Calculated properties

Q: What does r2SCAN+rVV10 give for a Na2H4Te2O7(011) slab (No. 2)?
A: The γ_surf is 0.44 J m-2.

Task: estimate the DFT (r2SCAN) result for a Zn2Ti3O8(11-22) slab (No. 186).
Answer: γ_surf 1.16 J m-2